Relaxed structures from a DFT study of Zn on Ga's site at the threading screw (c-type) dislocation in GaN (P63mc)

They can include metastable forms and reference structures, such as a clean host or a free molecule. Learned potentials proposed many of the starting structures, and made any amorphous part.

The defect in the dipole's cell (Ga335N336Zn, charge -1), relaxed in r2SCAN:
672
Lattice="17.5781 -19.2567 2.5678 20.6375 19.2567 -2.5087 0 0 10.3674" pbc="T T T"
N 15.379 13.301 -1.388
N 16.966 10.536 -1.336
N 23.313 10.563 -1.302
N 24.896 13.328 -1.291
N 20.139 10.554 -1.241
N 18.545 13.314 -1.186
N 21.721 13.324 -1.159
N 23.292 16.092 -0.99
Ga 13.748 8.699 -0.915
Ga 26.524 8.728 -0.888
N 20.115 16.083 -0.946
Ga 15.345 11.453 -0.797
Ga 15.343 5.95 -0.656
Ga 24.922 5.988 -0.676
Ga 16.94 8.704 -0.681
Ga 23.33 8.728 -0.666
Ga 24.927 11.476 -0.732
Ga 20.135 8.718 -0.595
Ga 18.535 11.461 -0.616
Ga 21.731 11.471 -0.595
Ga 16.932 14.209 -0.57
Ga 18.54 5.964 -0.506
Ga 21.732 5.979 -0.509
Ga 20.127 14.213 -0.458
Ga 23.322 14.222 -0.509
N 4.25 3.238 -0.252
Ga 16.952 3.213 -0.324
Ga 20.142 3.226 -0.274
Ga 23.323 3.245 -0.34
Ga 18.515 16.956 -0.238
Ga 21.704 16.965 -0.224
Ga 12.197 0.462 0.022
Ga 15.384 0.466 -0.006
Ga 18.567 0.469 0.007
Ga 21.736 0.483 0.018
Ga 24.878 0.517 -0.002
N 32.807 3.207 0.002
N 7.495 3.23 0.058
N 9.263 0.388 0.235
Ga 2.632 2.291 0.23
Ga 23.382 -2.263 0.388
Ga 5.827 2.288 0.352
Ga 34.458 2.26 0.383
N 28.251 -3.168 0.491
Ga 13.826 -2.285 0.482
N 9.053 5.951 0.502
N 31.228 5.961 0.473
Ga 26.562 -2.238 0.624
Ga 31.254 2.238 0.647
N 29.58 3.205 0.643
N 10.62 8.705 0.696
N 29.656 8.728 0.734
Ga 24.977 -5.018 0.785
N 8.948 -3.148 0.776
N 10.738 3.216 0.809
Ga 32.872 5.016 0.848
N 7.43 -5.927 0.918
Ga 12.248 -5.027 0.905
Ga 10.636 -2.247 0.938
Ga 9.049 2.387 0.873
Ga 7.391 5.035 0.871
N 28.065 5.963 0.929
N 12.221 5.946 0.973
N 13.792 8.698 1.041
Ga 10.654 -7.773 1.138
Ga 26.565 -7.782 1.081
Ga 8.982 7.781 1.149
N 26.486 8.73 1.068
Ga 28.148 -5 1.19
N 31.378 -3.167 1.15
N 15.391 11.441 1.156
N 24.9 11.495 1.224
N 5.814 -3.166 1.315
N 26.495 3.176 1.342
Ga 29.715 5.017 1.311
N 15.371 5.922 1.301
N 24.903 5.956 1.28
N 16.964 8.688 1.273
N 23.314 8.722 1.289
N 18.553 11.465 1.337
Ga 29.737 -7.789 1.448
Ga 9.066 -4.987 1.361
N 13.799 3.139 1.44
Ga 10.58 5.026 1.391
N 18.551 5.935 1.449
N 21.73 5.95 1.445
N 20.138 8.708 1.358
N 21.726 11.48 1.358
N 16.976 14.225 1.384
N 23.309 14.251 1.446
Ga 7.48 -7.772 1.497
N 34.517 -3.17 1.521
Ga 29.732 -2.204 1.54
Ga 12.16 7.788 1.538
Ga 28.118 7.801 1.544
N 20.138 14.236 1.496
N 16.971 3.168 1.633
N 23.332 3.186 1.617
Ga 13.754 10.537 1.649
Ga 31.325 -5.035 1.686
N 7.163 -0.374 1.663
N 28.247 0.36 1.725
N 20.153 3.182 1.682
Ga 26.525 10.565 1.715
N 18.546 16.992 1.715
N 21.713 17 1.731
Ga 5.878 -5.032 1.784
N 4.163 -0.393 1.806
Ga 28.128 2.296 1.842
Ga 26.531 5.056 1.816
Ga 15.345 7.783 1.841
Ga 24.932 7.811 1.848
Ga 15.368 13.256 1.843
Ga 7.399 -2.255 1.888
N 1.022 -0.411 1.854
N 32.872 -0.377 1.872
N 36.064 -0.413 1.923
N 15.413 0.397 1.95
Ga 13.749 5.028 1.87
Ga 16.95 10.527 1.894
Ga 23.335 10.56 1.927
Ga 24.93 13.318 1.936
N 12.25 0.292 1.977
N 18.588 0.421 1.963
N 21.774 0.428 1.976
N 24.977 0.417 1.962
Ga 18.543 7.791 1.999
Ga 21.738 7.806 2.003
Ga 20.14 10.548 1.99
Ga 18.542 13.288 2.043
N 29.535 -0.283 2.055
Ga 12.228 2.22 2.055
Ga 16.948 5.042 2.1
Ga 23.338 5.061 2.086
Ga 21.734 13.302 2.07
N 18.609 -16.025 2.248
Ga 4.25 -2.28 2.188
Ga 32.899 -2.294 2.155
N 2.619 2.349 2.186
Ga 20.144 5.052 2.165
Ga 23.323 16.057 2.237
N 15.394 -16.034 2.304
N 17.016 -2.335 2.279
N 20.209 -2.324 2.263
N 23.415 -2.318 2.347
Ga 8.805 0.343 2.308
Ga 15.379 2.288 2.319
Ga 24.94 2.316 2.286
N 34.441 2.338 2.343
N 5.806 2.377 2.302
Ga 20.127 16.042 2.282
N 13.835 -2.36 2.434
Ga 18.562 2.3 2.399
Ga 21.75 2.309 2.399
N 16.998 -13.295 2.496
N 20.213 -13.289 2.504
N 18.613 -5.07 2.479
N 21.816 -5.059 2.532
N 18.608 -10.559 2.608
N 17.001 -7.811 2.634
N 20.222 -7.803 2.621
N 15.415 -5.079 2.58
N 26.649 -2.336 2.603
Ga 2.6 0.463 2.589
Ga 5.718 0.473 2.583
N 31.23 2.419 2.637
N 13.786 -13.296 2.65
N 23.427 -13.289 2.688
N 15.399 -10.556 2.674
N 21.818 -10.546 2.674
N 25.013 -5.047 2.742
Ga 17.005 -0.456 2.701
Ga 20.182 -0.447 2.705
Ga 23.371 -0.431 2.735
Ga 34.479 0.44 2.69
Ga 31.362 0.541 2.691
Ga 37.654 0.453 2.667
Ga 17.015 -16.972 2.8
N 13.807 -7.817 2.788
N 23.42 -7.798 2.75
Ga 13.845 -0.46 2.754
Ga 26.577 -0.425 2.759
N 8.964 2.269 2.828
N 7.424 5.059 2.825
N 32.845 5.074 2.804
N 12.197 -10.541 2.906
N 25.018 -10.549 2.914
N 12.231 -5.092 2.858
N 10.679 -2.423 2.898
N 26.605 -7.796 3.037
Ga 18.616 -3.208 2.977
Ga 21.803 -3.192 3.016
Ga 4.203 3.214 2.974
Ga 15.418 -14.227 3.122
Ga 18.607 -14.217 3.056
Ga 21.791 -14.217 3.144
N 10.607 -7.773 3.096
N 28.203 -5.06 3.15
Ga 15.444 -3.214 3.066
Ga 10.717 -0.536 3.107
N 9.034 7.767 3.107
Ga 17.017 -11.471 3.232
Ga 20.2 -11.463 3.235
Ga 18.614 -8.714 3.247
Ga 17.027 -5.966 3.201
Ga 20.209 -5.955 3.18
Ga 25.001 -3.167 3.193
Ga 32.873 3.196 3.224
Ga 15.432 -8.722 3.337
Ga 21.796 -8.706 3.319
Ga 23.388 -5.943 3.311
N 9.01 -4.993 3.322
Ga 7.377 3.18 3.27
N 29.632 5.031 3.272
Ga 13.832 -11.471 3.383
Ga 23.38 -11.463 3.399
N 29.786 -7.798 3.405
Ga 13.857 -5.979 3.381
Ga 12.304 -3.243 3.363
N 10.628 4.972 3.353
Ga 24.972 -8.709 3.537
N 7.433 -7.756 3.454
N 29.932 -2.484 3.483
N 12.205 7.754 3.496
N 28.068 7.795 3.501
Ga 12.243 -8.707 3.566
Ga 26.555 -5.95 3.608
N 31.416 -5.088 3.635
N 13.791 10.53 3.605
Ga 10.654 -11.469 3.678
Ga 10.659 -5.936 3.724
N 5.845 -4.982 3.742
Ga 28.192 -3.233 3.714
Ga 8.977 5.927 3.726
Ga 31.291 5.943 3.698
N 26.488 10.564 3.671
N 7.43 -2.174 3.847
N 27.955 2.254 3.797
N 13.796 4.988 3.827
N 26.462 5.044 3.771
N 15.377 7.766 3.797
N 24.896 7.804 3.803
N 16.966 10.536 3.848
N 15.379 13.301 3.795
Ga 9.067 -8.697 3.899
Ga 28.147 -8.712 3.87
Ga 29.629 3.211 3.88
Ga 10.57 8.7 3.924
N 20.139 10.554 3.943
N 23.313 10.563 3.882
N 24.896 13.328 3.893
Ga 29.747 -5.968 4.036
Ga 9.082 -3.168 3.98
N 12.241 2.179 4
Ga 10.564 3.139 4.001
N 23.305 5.042 4.039
N 18.553 7.781 3.952
N 21.725 7.797 3.956
Ga 29.705 8.718 3.961
N 18.545 13.314 3.997
N 21.721 13.324 4.025
Ga 7.481 -5.932 4.145
N 32.985 -2.269 4.103
N 4.255 -2.235 4.144
Ga 29.725 -0.704 4.129
N 16.966 5.014 4.054
N 20.139 5.03 4.118
N 24.873 2.286 4.237
Ga 12.152 5.933 4.2
Ga 28.109 5.972 4.158
N 20.115 16.083 4.238
N 23.292 16.092 4.194
N 15.382 2.249 4.273
Ga 13.748 8.699 4.269
Ga 26.524 8.728 4.296
Ga 31.39 -3.307 4.401
N 18.558 2.268 4.353
N 21.727 2.279 4.353
Ga 15.345 11.453 4.386
Ga 5.897 -3.177 4.54
N 2.644 0.498 4.541
N 5.85 0.531 4.516
Ga 15.343 5.95 4.527
Ga 24.922 5.988 4.508
Ga 16.94 8.704 4.503
Ga 23.33 8.728 4.518
Ga 24.927 11.476 4.452
N 31.306 0.407 4.646
N 34.491 0.477 4.644
N 37.67 0.488 4.621
Ga 26.505 3.256 4.569
Ga 20.135 8.718 4.588
Ga 18.535 11.461 4.567
Ga 21.731 11.471 4.588
Ga 16.932 14.21 4.614
Ga 34.521 -3.229 4.747
N 13.776 -0.507 4.71
N 16.977 -0.488 4.656
N 20.159 -0.479 4.659
N 23.315 -0.474 4.687
N 26.401 -0.476 4.719
Ga 13.742 3.2 4.662
Ga 18.54 5.964 4.678
Ga 21.732 5.979 4.674
Ga 20.127 14.213 4.726
Ga 23.322 14.222 4.675
N 17.004 -16.92 4.757
Ga 23.323 3.245 4.844
N 18.601 -3.224 4.932
Ga 7.507 -0.405 4.901
Ga 28.009 0.51 4.928
N 4.253 3.234 4.931
Ga 16.952 3.213 4.859
Ga 20.142 3.225 4.91
Ga 18.515 16.957 4.945
N 18.604 -14.177 5.01
N 15.392 -3.231 5.022
N 21.809 -3.219 4.972
Ga 4.258 -0.449 5.039
Ga 21.704 16.965 4.96
N 15.401 -14.186 5.076
N 21.804 -14.17 5.097
N 17.006 -5.963 5.15
N 20.215 -5.958 5.129
Ga 1.056 -0.46 5.082
Ga 32.89 -0.506 5.083
Ga 36.084 -0.475 5.148
N 10.465 -0.407 5.088
N 16.999 -11.449 5.179
N 20.216 -11.442 5.182
N 18.611 -8.705 5.2
N 25.021 -3.215 5.154
Ga 12.197 0.461 5.206
Ga 15.384 0.466 5.178
Ga 18.567 0.469 5.191
Ga 21.736 0.483 5.202
Ga 24.878 0.517 5.181
N 7.497 3.229 5.242
N 32.806 3.206 5.186
N 13.8 -11.448 5.337
N 15.397 -8.713 5.283
N 21.826 -8.709 5.266
N 13.796 -5.966 5.337
N 23.423 -5.962 5.267
N 12.167 -3.208 5.327
N 23.416 -11.45 5.353
N 9.264 0.387 5.419
Ga 2.632 2.291 5.413
Ga 15.415 -16.061 5.53
Ga 18.601 -16.047 5.477
N 12.196 -8.705 5.522
N 25.022 -8.716 5.493
Ga 17.009 -2.289 5.508
Ga 20.195 -2.282 5.491
Ga 5.829 2.286 5.536
N 10.605 -11.467 5.635
N 26.623 -5.955 5.568
Ga 23.382 -2.264 5.571
Ga 34.457 2.257 5.567
Ga 17.011 -13.299 5.731
Ga 20.195 -13.29 5.739
N 10.591 -5.937 5.684
Ga 18.612 -5.043 5.715
N 28.251 -3.169 5.674
Ga 13.827 -2.287 5.666
N 9.054 5.951 5.686
N 31.226 5.961 5.656
Ga 18.608 -10.545 5.844
N 28.201 -8.726 5.828
Ga 15.432 -5.045 5.816
Ga 21.794 -5.033 5.767
Ga 26.562 -2.239 5.808
Ga 31.253 2.238 5.83
N 29.58 3.205 5.827
Ga 13.833 -13.303 5.877
Ga 23.376 -13.299 5.915
Ga 15.427 -10.548 5.91
Ga 21.79 -10.541 5.911
N 9.019 -8.701 5.856
Ga 17.019 -7.797 5.87
Ga 20.205 -7.791 5.856
N 10.621 8.705 5.88
N 29.655 8.728 5.918
Ga 13.839 -7.798 6.025
Ga 23.386 -7.789 5.986
N 29.792 -5.953 5.994
Ga 24.976 -5.019 5.97
N 8.948 -3.148 5.959
N 10.739 3.216 5.992
Ga 32.871 5.015 6.031
Ga 24.976 -10.552 6.142
Ga 12.241 -10.547 6.133
N 7.43 -5.927 6.102
Ga 12.248 -5.028 6.09
Ga 10.636 -2.248 6.122
Ga 9.05 2.386 6.057
Ga 7.392 5.034 6.055
N 28.065 5.963 6.113
N 12.222 5.946 6.157
N 13.793 8.698 6.225
Ga 10.654 -7.774 6.323
Ga 26.565 -7.783 6.265
N 31.378 -3.166 6.334
Ga 8.982 7.781 6.333
N 26.486 8.73 6.252
N 15.392 11.441 6.34
Ga 28.148 -5 6.375
N 24.899 11.495 6.407
Ga 9.067 -4.987 6.545
N 5.814 -3.166 6.499
N 26.495 3.176 6.525
Ga 29.714 5.017 6.495
N 15.371 5.922 6.485
N 24.903 5.957 6.463
N 16.964 8.689 6.457
N 20.138 8.708 6.542
N 23.314 8.722 6.472
N 18.553 11.465 6.521
N 21.725 11.48 6.542
Ga 29.737 -7.79 6.632
N 13.799 3.14 6.623
Ga 10.58 5.026 6.575
N 18.551 5.935 6.632
N 21.73 5.95 6.629
N 16.976 14.226 6.568
N 23.309 14.251 6.63
Ga 7.48 -7.772 6.681
N 34.517 -3.17 6.705
Ga 29.732 -2.204 6.723
Ga 12.161 7.788 6.721
Ga 28.117 7.801 6.727
N 20.138 14.236 6.679
N 7.163 -0.374 6.847
N 16.971 3.169 6.817
N 23.332 3.187 6.801
Ga 13.755 10.537 6.832
Ga 31.325 -5.035 6.87
N 28.247 0.36 6.908
N 20.153 3.182 6.866
Ga 26.524 10.565 6.899
N 18.547 16.992 6.899
N 21.713 17 6.914
Ga 5.878 -5.032 6.968
N 1.022 -0.411 7.038
N 4.164 -0.392 6.989
Ga 28.128 2.296 7.026
Ga 26.531 5.057 7
Ga 15.345 7.783 7.025
Ga 24.932 7.811 7.032
Ga 15.368 13.256 7.026
Ga 7.399 -2.255 7.072
N 32.872 -0.376 7.056
N 36.064 -0.413 7.107
N 15.412 0.399 7.134
N 18.588 0.423 7.147
N 24.978 0.419 7.145
Ga 13.749 5.029 7.053
Ga 16.95 10.527 7.078
Ga 23.334 10.56 7.111
Ga 24.93 13.318 7.12
N 29.536 -0.283 7.239
N 12.248 0.295 7.16
N 21.775 0.43 7.159
Ga 12.227 2.222 7.238
Ga 18.544 7.792 7.183
Ga 21.738 7.806 7.186
Ga 20.14 10.548 7.173
Ga 18.542 13.288 7.226
Ga 32.899 -2.294 7.338
Ga 16.948 5.043 7.283
Ga 20.144 5.052 7.349
Ga 23.338 5.061 7.27
Ga 21.734 13.303 7.253
N 18.609 -16.028 7.432
Ga 4.25 -2.28 7.371
N 20.209 -2.32 7.447
N 2.62 2.35 7.37
Ga 23.322 16.058 7.421
N 15.391 -16.039 7.487
N 17.016 -2.332 7.462
N 23.418 -2.313 7.53
Ga 8.805 0.344 7.492
Ga 15.379 2.289 7.503
Ga 24.94 2.317 7.47
N 34.441 2.338 7.527
N 5.806 2.378 7.486
Ga 20.127 16.042 7.466
N 13.832 -2.354 7.617
Ga 18.562 2.301 7.583
Ga 21.75 2.31 7.583
N 16.99 -13.307 7.682
N 20.222 -13.3 7.69
N 18.614 -5.067 7.667
N 21.822 -5.045 7.718
N 13.784 -13.298 7.834
N 18.607 -10.618 7.759
N 16.948 -7.782 7.784
N 20.276 -7.773 7.771
N 15.409 -5.064 7.767
N 26.649 -2.335 7.786
Ga 2.6 0.463 7.772
Ga 5.717 0.474 7.768
N 31.23 2.42 7.821
N 23.429 -13.29 7.873
N 15.397 -10.557 7.863
N 21.819 -10.547 7.863
N 23.433 -7.799 7.939
N 25.015 -5.046 7.926
Ga 13.844 -0.457 7.937
Ga 17.005 -0.454 7.884
Ga 20.181 -0.445 7.889
Ga 23.372 -0.428 7.918
Ga 26.578 -0.424 7.942
Ga 34.479 0.44 7.874
Ga 31.362 0.542 7.875
Ga 37.654 0.454 7.851
Ga 17.015 -16.973 7.984
N 13.794 -7.819 7.976
N 12.229 -5.09 8.042
N 8.964 2.27 8.012
N 7.424 5.06 8.009
N 32.846 5.075 7.988
N 25.02 -10.551 8.099
N 12.195 -10.543 8.09
N 10.678 -2.421 8.082
Ga 18.607 -14.214 8.236
N 26.61 -7.796 8.221
Ga 15.442 -3.208 8.25
Ga 18.616 -3.208 8.16
Ga 21.805 -3.186 8.2
Ga 4.202 3.215 8.158
Ga 15.415 -14.231 8.306
Ga 21.794 -14.22 8.328
N 10.602 -7.773 8.28
N 28.204 -5.06 8.333
Ga 10.716 -0.535 8.291
N 9.034 7.768 8.291
Ga 17.03 -11.465 8.408
Ga 20.187 -11.457 8.412
Zn 18.615 -8.712 8.439
Ga 17.024 -5.979 8.377
Ga 20.212 -5.967 8.357
Ga 25.002 -3.165 8.376
Ga 32.874 3.197 8.407
Ga 15.442 -8.712 8.512
Ga 21.786 -8.695 8.494
Ga 23.388 -5.943 8.49
N 9.009 -4.992 8.506
Ga 12.303 -3.242 8.546
Ga 7.377 3.181 8.454
N 10.628 4.973 8.537
N 29.632 5.032 8.456
Ga 13.833 -11.47 8.565
Ga 23.378 -11.462 8.581
N 7.431 -7.756 8.638
N 29.788 -7.798 8.589
Ga 13.857 -5.978 8.56
Ga 12.238 -8.707 8.75
Ga 24.976 -8.709 8.72
N 29.932 -2.483 8.667
N 12.205 7.754 8.68
N 28.068 7.795 8.684
Ga 26.556 -5.95 8.791
N 31.417 -5.088 8.819
N 13.791 10.53 8.788
Ga 10.653 -11.47 8.862
Ga 10.658 -5.936 8.907
N 5.845 -4.982 8.926
Ga 28.192 -3.232 8.898
Ga 8.977 5.928 8.909
Ga 31.292 5.944 8.882
N 26.488 10.564 8.855
N 7.429 -2.174 9.031
N 27.956 2.254 8.981
N 13.796 4.988 9.011
N 26.462 5.044 8.955
N 15.377 7.766 8.981
N 24.896 7.804 8.987
Ga 9.064 -8.697 9.083
Ga 28.15 -8.712 9.054
Ga 29.629 3.211 9.064
N 18.553 7.781 9.136
N 21.725 7.797 9.14
Ga 10.57 8.7 9.107
Ga 29.706 8.718 9.144
Ga 29.747 -5.968 9.22
Ga 9.081 -3.167 9.163
N 12.241 2.18 9.184
Ga 10.564 3.139 9.185
N 16.966 5.014 9.238
N 23.305 5.042 9.223
Ga 7.48 -5.931 9.329
N 32.986 -2.268 9.287
N 4.255 -2.234 9.327
Ga 29.726 -0.704 9.313
N 20.139 5.03 9.302
Ga 28.109 5.972 9.342
N 24.873 2.287 9.421
Ga 12.152 5.933 9.384
N 15.382 2.25 9.457
N 18.558 2.268 9.537
N 21.727 2.279 9.536
Ga 31.39 -3.307 9.585
Ga 5.897 -3.176 9.723
N 2.644 0.499 9.725
N 5.849 0.533 9.7
N 16.977 -0.487 9.84
N 20.159 -0.478 9.843
N 31.306 0.408 9.83
N 34.492 0.478 9.828
N 37.671 0.489 9.805
Ga 13.742 3.2 9.846
Ga 26.505 3.256 9.752
N 17.004 -16.92 9.941
Ga 34.522 -3.229 9.931
N 13.775 -0.505 9.894
N 23.315 -0.473 9.871
N 26.401 -0.475 9.902
N 18.601 -3.223 10.116
Ga 7.506 -0.404 10.085
Ga 28.009 0.511 10.112
N 18.604 -14.177 10.193
N 15.392 -3.228 10.207
N 21.809 -3.216 10.158
Ga 4.257 -0.448 10.223
N 15.401 -14.186 10.262
N 21.805 -14.169 10.282
N 17.003 -5.964 10.338
N 20.217 -5.959 10.317
N 25.021 -3.213 10.338
Ga 1.056 -0.46 10.266
Ga 32.891 -0.505 10.267
Ga 36.085 -0.474 10.332
N 10.464 -0.406 10.272
N 17.004 -11.446 10.368
N 20.211 -11.44 10.371
N 23.424 -5.959 10.449
N 13.801 -11.446 10.521
N 23.414 -11.448 10.536
N 15.401 -8.705 10.473
N 18.61 -8.7 10.46
N 21.821 -8.701 10.455
N 13.794 -5.963 10.519
N 12.166 -3.206 10.511
Ga 15.416 -16.06 10.714
Ga 18.601 -16.046 10.659
N 12.195 -8.704 10.707
N 25.022 -8.715 10.677
Ga 17.009 -2.288 10.691
Ga 20.194 -2.282 10.674
N 10.606 -11.466 10.819
N 26.623 -5.954 10.751
Ga 17.012 -13.296 10.907
Ga 20.194 -13.288 10.916
N 10.59 -5.936 10.868
Ga 18.611 -5.044 10.89
Ga 21.795 -5.032 10.943
Ga 18.607 -10.526 11.01
N 9.019 -8.701 11.04
N 28.201 -8.726 11.012
Ga 17.031 -7.8 11.037
Ga 20.192 -7.795 11.024
Ga 15.43 -5.043 10.993
Ga 13.833 -13.301 11.06
Ga 23.375 -13.298 11.098
Ga 15.429 -10.544 11.085
Ga 21.787 -10.537 11.086
Ga 13.839 -7.795 11.201
Ga 23.385 -7.786 11.162
N 29.792 -5.952 11.177
Ga 24.975 -10.551 11.325
Ga 12.242 -10.547 11.316
